Simulation summary

| compound | symmetry | system | method | remark | result |
|---|---|---|---|---|---|
| Li2BaSiO4 | I-42m | +2% biaxial strain in the (100) plane | r²SCAN+rVV10 | - | total energy per atom referenced to zero strain 3.689 meV per atom; mean in-plane stress σ∥ (positive = tensile) 2.572 GPa |
| hafnium nickel germanide HfNiGe2 | Pmn21 | +1.5% biaxial strain parallel to (100) | r²SCAN | - | volume 16.3 Å³ per atom |
| PZT 50/50 | Pmm2 | +0.75% biaxial strain parallel to (001) | PBEsol | doubtful | me* 1.03 m_0 |
| Ta-Mg compound Ta8Mg | I4/mmm | - | PET-OMAD-S (machine-learned potential) | without LO-TO splitting | maximum zone-center phonon frequency (no LO-TO splitting) 292 cm-1 |
| titanium vanadium tin sulfide TiVSn2S8 | P2/m | - | HSE06+D3(BJ) | - | net magnetization 0.08 μ_B/atom |
| Au-Cu-In-Bi compound AuCuIn2Bi4 | P3m1 | +1% biaxial strain parallel to (0001), zero out-of-plane strain | PET-OMat-S (machine-learned potential) | - | total energy per atom referenced to zero strain 1.786 meV per atom; mean in-plane stress σ∥ (positive = tensile) 0.973 GPa |
| RhB | P63/mmc | - | WC | - | DOS within ~0.2 eV of EF 0.131 states/eV per atom |
| Ca4Bi3SbO14 | C2/m | - | SevenNet-l3i5 (machine-learned potential) | - | heat of formation -1.79 eV atom⁻¹ |
| rubidium sodium gold hydride Rb2NaAuH6 | I4/mmm | - | LDA | - | hole effective mass (harmonic mean over directions) 0.809 m_0 |
| OsS2Br12 | C2/m | - | r²SCAN+rVV10 | - | highest spin moment of any atom 1.301 Bohr magnetons |
| In-Mn-Rh compound InMn2Rh3 | P4/mmm | uniaxial strain ∥ [001]: -1.6% | BLYP | - | DOS within ~0.2 eV of EF 0.634 states/eV per atom; spin polarisation near the Fermi level 70.15 %; highest spin moment of any atom 3.408 Bohr magnetons |
| barium gallium oxide Ba2GaO4 | I4/mmm | - | HSE06 | - | DOS within ~0.2 eV of EF 0.713 states/eV per atom |